formula; symmetry; functional; result; observed
potassium cadmium zinc fluoride K3CdZn2F9; P-3m1, No. 164; r²SCAN shifted to the HSE06 gap; "refractive index in the long-wavelength limit 1.47; ε_inf 2.17; index of refraction at 589 nm 1.48; birefringence in the long-wavelength limit 0.001; Δn at 589 nm 0.001; Abbe's number 87"; -
aluminum vanadium sulfide Al2VS4; C2/m, No. 12; r²SCAN shifted to the HSE06 gap; "refractive index in the long-wavelength limit 2.49; ε_inf 6.21; index of refraction at 589 nm 2.61; birefringence in the long-wavelength limit 0.063; Δn at 589 nm 0.083; Abbe's number 17"; -
K2AgGeBr5; Cmc21; r²SCAN+rVV10 shifted to the HSE06 gap; "refractive index in the long-wavelength limit 1.99; ε_inf 3.95; index of refraction at 589 nm 2.06; birefringence in the long-wavelength limit 0.038; Δn at 589 nm 0.046; Abbe's number 18"; -
lithium thallium selenide LiTlSe2; I-42d, No. 122; r²SCAN+rVV10 shifted to the HSE06 gap; "refractive index in the long-wavelength limit 2.66; ε_inf 7.09; index of refraction at 589 nm 3.15; birefringence in the long-wavelength limit 0.018; Δn at 589 nm 0.047; direct absorption edge (α = 1 μm⁻¹) 1.71 eV"; -
C15H8F3NO2; Cc, No. 9; r²SCAN+rVV10 shifted to the HSE06 gap; "refractive index in the long-wavelength limit 1.78; ε_inf 3.16; index of refraction at 589 nm 1.83; birefringence in the long-wavelength limit 0.323; Δn at 589 nm 0.369; Abbe's number 20"; -
Pr2Ge2O7; P1, No. 1; r²SCAN shifted to the HSE06 gap; "refractive index in the long-wavelength limit 1.86; ε_inf 3.45; index of refraction at 589 nm 1.88; birefringence in the long-wavelength limit 0.033; Δn at 589 nm 0.035; Abbe's number 48"; -
C12H11Cl3N3Ru; P-1, No. 2; r²SCAN+rVV10 shifted to the HSE06 gap; "refractive index in the long-wavelength limit 1.90; ε_inf 3.61; index of refraction at 589 nm 1.98; birefringence in the long-wavelength limit 0.295; Δn at 589 nm 0.265; direct absorption edge (α = 1 μm⁻¹) 2.05 eV"; -
MgPSe2S; C2/m, No. 12; r²SCAN+rVV10 shifted to the HSE06 gap; "refractive index in the long-wavelength limit 2.44; ε_inf 5.93; index of refraction at 589 nm 2.57; birefringence in the long-wavelength limit 0.327; Δn at 589 nm 0.390; Abbe's number 15"; -
Cu3AsS4; Pmn21; r²SCAN shifted to the HSE06 gap; "refractive index in the long-wavelength limit 3.30; ε_inf 10.9; index of refraction at 589 nm 3.33; birefringence in the long-wavelength limit 0.067; Δn at 589 nm 0.408; direct absorption edge (α = 1 μm⁻¹) 0.97 eV"; refractive index = 3.12 (enargite, greatest principal value)
La3AgGeSe7; P63, No. 173; r²SCAN+rVV10 shifted to the HSE06 gap; "refractive index in the long-wavelength limit 2.77; ε_inf 7.67; index of refraction at 589 nm 3.04; birefringence in the long-wavelength limit 0.029; Δn at 589 nm 0.039; direct absorption edge (α = 1 μm⁻¹) 2.62 eV"; -
cesium mercury aluminum sulfide CsHg2AlS4; I222, No. 23; r²SCAN+rVV10 shifted to the HSE06 gap; "refractive index in the long-wavelength limit 2.20; ε_inf 4.82; index of refraction at 589 nm 2.30; birefringence in the long-wavelength limit 0.310; Δn at 589 nm 0.360; Abbe's number 16"; -
CsAgAlF6; Pnma; r²SCAN shifted to the HSE06 gap; "refractive index in the long-wavelength limit 1.60; ε_inf 2.57; index of refraction at 589 nm 1.68; birefringence in the long-wavelength limit 0.233; Δn at 589 nm 0.362; direct absorption edge (α = 1 μm⁻¹) 2.81 eV"; -
(NH4)2C6O8N6; C2/m, No. 12; r²SCAN+rVV10 shifted to the HSE06 gap; "refractive index in the long-wavelength limit 2.14; ε_inf 4.57; index of refraction at 589 nm 2.94; birefringence in the long-wavelength limit 1.094; Δn at 589 nm 2.635; direct absorption edge (α = 1 μm⁻¹) 1.97 eV"; -
MgW2O6; Pmn21; r²SCAN+U shifted to the HSE06 gap; "refractive index in the long-wavelength limit 2.80; ε_inf 7.83; index of refraction at 589 nm 2.10; birefringence in the long-wavelength limit 0.337; Δn at 589 nm 1.240; direct absorption edge (α = 1 μm⁻¹) 0.80 eV"; -
manganese platinum selenide MnPt2Se6; C2/m, No. 12; r²SCAN+rVV10 shifted to the HSE06 gap; "refractive index in the long-wavelength limit 4.25; ε_inf 18.1; index of refraction at 589 nm 3.89; birefringence in the long-wavelength limit 0.651; Δn at 589 nm 0.932; direct absorption edge (α = 1 μm⁻¹) 0.69 eV"; -
AgGa3As2Se2; P-4m2, No. 115; r²SCAN shifted to the HSE06 gap; "refractive index in the long-wavelength limit 2.99; ε_inf 8.96; index of refraction at 589 nm 3.24; birefringence in the long-wavelength limit 0.006; Δn at 589 nm 0.263; direct absorption edge (α = 1 μm⁻¹) 0.99 eV"; -
CaPdSeO6; P312, No. 149; r²SCAN shifted to the HSE06 gap; "refractive index in the long-wavelength limit 2.20; ε_inf 4.83; index of refraction at 589 nm 2.30; birefringence in the long-wavelength limit 0.278; Δn at 589 nm 0.339; Abbe's number 15"; -
neptunium tantalum oxide NpTaO6; C2/m, No. 12; r²SCAN shifted to the HSE06 gap; "refractive index in the long-wavelength limit 2.38; ε_inf 5.68; index of refraction at 589 nm 2.56; birefringence in the long-wavelength limit 0.022; Δn at 589 nm 0.032; direct absorption edge (α = 1 μm⁻¹) 3.24 eV"; -
gadolinium iridium chloride GdIrCl6; C2, No. 5; r²SCAN+rVV10 shifted to the HSE06 gap; "refractive index in the long-wavelength limit 1.96; ε_inf 3.86; index of refraction at 589 nm 2.01; birefringence in the long-wavelength limit 0.049; Δn at 589 nm 0.058; Abbe's number 26"; -
KCrP2Se7; C2, No. 5; r²SCAN+rVV10 shifted to the HSE06 gap; "refractive index in the long-wavelength limit 2.56; ε_inf 6.56; index of refraction at 589 nm 2.88; birefringence in the long-wavelength limit 0.216; Δn at 589 nm 0.368; direct absorption edge (α = 1 μm⁻¹) 2.40 eV"; -
sodium copper oxide Na2CuO2; Immm, No. 71; r²SCAN shifted to the HSE06 gap; "refractive index in the long-wavelength limit 1.94; ε_inf 3.76; index of refraction at 589 nm 2.11; birefringence in the long-wavelength limit 0.414; Δn at 589 nm 0.689; direct absorption edge (α = 1 μm⁻¹) 2.59 eV"; -
silver beryllium fluoride Ag3BeF5; I4/mcm, No. 140; r²SCAN shifted to the HSE06 gap; "refractive index in the long-wavelength limit 1.71; ε_inf 2.92; index of refraction at 589 nm 1.74; birefringence in the long-wavelength limit 0.028; Δn at 589 nm 0.034; direct absorption edge (α = 1 μm⁻¹) 3.72 eV"; -
potassium cerium chloride KCeCl5; C2/c, No. 15; r²SCAN+rVV10 shifted to the HSE06 gap; "refractive index in the long-wavelength limit 1.82; ε_inf 3.33; index of refraction at 589 nm 1.91; birefringence in the long-wavelength limit 0.140; Δn at 589 nm 0.178; Abbe's number 9.5"; -
Cs2LiBiBr6; Fm-3m; r²SCAN shifted to the HSE06 gap with spin–orbit coupling; "refractive index in the long-wavelength limit 2.03; ε_inf 4.11; index of refraction at 589 nm 2.16; Abbe's number 8.7; direct absorption edge (α = 1 μm⁻¹) 3.13 eV; calculated energy difference ΔE (absorption onset minus band gap) 0.39 eV"; -
Rb2NaGaBi2 intermetallic; Ibam, No. 72; r²SCAN shifted to the HSE06 gap with spin–orbit coupling; "refractive index in the long-wavelength limit 3.89; ε_inf 15.1; index of refraction at 589 nm 3.18; birefringence in the long-wavelength limit 0.918; Δn at 589 nm 0.701; direct absorption edge (α = 1 μm⁻¹) 0.25 eV"; -
rubidium promethium magnesium bromide RbPmMgBr6; P-31c, No. 163; r²SCAN+rVV10 shifted to the HSE06 gap; "refractive index in the long-wavelength limit 1.75; ε_inf 3.05; index of refraction at 589 nm 1.78; birefringence in the long-wavelength limit 0.023; Δn at 589 nm 0.026; Abbe's number 31"; -
strontium yttrium fluoride SrYF5; P4/mmm, No. 123; r²SCAN shifted to the HSE06 gap; "refractive index in the long-wavelength limit 1.54; ε_inf 2.37; index of refraction at 589 nm 1.55; birefringence in the long-wavelength limit 0.011; Δn at 589 nm 0.011; Abbe's number 100"; -
MnIn2PuO8; Cmmm; r²SCAN shifted to the HSE06 gap; "refractive index in the long-wavelength limit 2.46; ε_inf 6.04; index of refraction at 589 nm 2.78; birefringence in the long-wavelength limit 0.466; Δn at 589 nm 0.613; direct absorption edge (α = 1 μm⁻¹) 2.20 eV"; -
magnesium nickel aluminum oxide Mg30NiAlO32; P4/mmm, No. 123; r²SCAN+U shifted to the HSE06 gap; "refractive index in the long-wavelength limit 1.71; ε_inf 2.91; index of refraction at 589 nm 1.72; birefringence in the long-wavelength limit 0.011; Δn at 589 nm 0.014; direct absorption edge (α = 1 μm⁻¹) 5.73 eV"; -
C4H7N3O5S; Cc, No. 9; r²SCAN+rVV10 shifted to the HSE06 gap; "refractive index in the long-wavelength limit 1.69; ε_inf 2.87; index of refraction at 589 nm 1.73; birefringence in the long-wavelength limit 0.365; Δn at 589 nm 0.412; Abbe's number 28"; -
ZrTeS2; P21/m, No. 11; r²SCAN+rVV10 shifted to the HSE06 gap; "refractive index in the long-wavelength limit 3.63; ε_inf 13.2; index of refraction at 589 nm 4.85; birefringence in the long-wavelength limit 1.626; Δn at 589 nm 4.215; direct absorption edge (α = 1 μm⁻¹) 1.06 eV"; -
Ba2ScO3Cl; P4/nmm, No. 129; r²SCAN shifted to the HSE06 gap; "refractive index in the long-wavelength limit 1.91; ε_inf 3.64; index of refraction at 589 nm 1.94; birefringence in the long-wavelength limit 0.027; Δn at 589 nm 0.028; Abbe's number 40"; -